DFT results

Calculations on Ga on As's site next to Si on As's site in zinc-blende GaAs [F-43m] (charge 0, spin 1/2, about C1 symmetry, nucleus: As with 4 Ga at 2.45 to 2.47 Å, 4.01 Å from the atom with the most spin) with HSE06 (remark: sensitive to the k-mesh; the isotropic part lacks core polarization; in a test radical the isotropic part was over 25% off the all-electron value) yield a Fermi contact hyperfine constant of ⁷⁵As of 28.8 MHz and an axial component T of the As-75 hyperfine tensor (A∥ = a_iso + 2T) of 25.5 MHz.